| formula | symmetry | system | method | remark | result |
|---|---|---|---|---|---|
| Si3N4(0001) (β phase, OH: 6.0 nm⁻², NH: 6.0 nm⁻²) | - | surface N atom (bonded to 2 H and 2 Si; donating 2 H bonds to O; 1.3 Å below the adsorbate-free surface's top heavy atom) beside intact adsorbed Si2Cl6, at a coverage of 0.67/nm² | r²SCAN on r²SCAN+rVV10 geometries | the surface is metastable, as it has a lower form; partly dissociated, with a bond stretched by over 18%; a bond of the surface opens | initial-state Bader charge of N (no core hole) -1.78 e; q_Bader(N) with the core hole (hole charge included) -1.54 e |
| rhombohedral LaAlO3 | R-3c | N on O's site next to a vacancy of O, charge -1, atom: N with 2 Al at 1.89 to 1.91 Å and 4 La at 2.51 to 2.71 Å, part of the defect | r2SCAN meta-GGA | - | ground-state partial charge on nitrogen from Bader analysis -2.05 e |
| adsorbate-free Ir (111) facet | - | N atom (in C2CoNO3; bonded to O and Co, and to Ir of the surface) of reacted Co(CO)3(NO) (split into C2CoNO3 (on Ir) and CO (on Ir)), at a coverage of 0.98/nm² | r²SCAN on r²SCAN+rVV10 geometries | other products may be lower | initial-state Bader charge of N (no core hole) 0.10 e; q_Bader(N) with the core hole (hole charge included) -0.38 e; core-hole-induced increase in the adsorbate's Bader electron count (overestimates CT) 1.06 |
| bare TiN(100) | - | N atom (in C10H24N3W; bonded to C and W, and to Ti of the surface) of the adsorbed product of the step W(NtBu)2(NMe2)2 → W(NtBu)2(NMe2)* + NMe2*, coverage 0.86 per nm² | r²SCAN on r²SCAN+rVV10 geometries | the product may have lower forms | initial-state Bader charge of N (no core hole) -1.27 e; q_Bader(N) with the core hole (hole charge included) -1.21 e; core-hole-induced increase in the adsorbate's Bader electron count (overestimates CT) 0.86 |
| Si(100)-(2×1), with one NH2 and one H on each dimer, and every NH2 on the same side of the row | - | surface N atom (bonded to 2 H and Si, and to Ta of the adsorbate; donating an H bond to N; 0.1 Å below the adsorbate-free surface's top heavy atom) beside intact adsorbed TaCl5, coverage 0.85 per nm² | r²SCAN on r²SCAN+rVV10 geometries | - | initial-state Bader charge of N (no core hole) -1.62 e; q_Bader(N) with the core hole (hole charge included) -1.48 e |
| clean (-111) face of HfO2 in the monoclinic phase | - | N atom (bonded to 2 N, and to Hf of the surface) of intact adsorbed benzotriazole, at a coverage of 0.76/nm² | r²SCAN on r²SCAN+rVV10 geometries | at best metastable, as a reacted form is lower | initial-state Bader charge of N (no core hole) -0.13 e |
| α-cristobalite SiO2(101) with 4.9 single silanols per nm² | - | N atom (in a molecule with no bond to the surface; bonded to 2 H and C; accepting an H bond from O, donating an H bond to O) of intact adsorbed MeNH2, coverage 0.61 per nm² | r²SCAN on r²SCAN+rVV10 geometries | - | initial-state Bader charge of N (no core hole) -1.20 e; q_Bader(N) with the core hole (hole charge included) -1.20 e; core-hole-induced increase in the adsorbate's Bader electron count (overestimates CT) 0.14 |
| GaN | - | point defect Mo_i, charge +4, atom: N with 1 Mo at 1.75 Å and 3 Ga at 2.03 to 2.21 Å, 1.8 Å from the defect | r2SCAN meta-GGA | - | ground-state partial charge on nitrogen from Bader analysis -1.28 e; Bader charge difference Δq of N (defective minus pristine crystal) 0.33 e |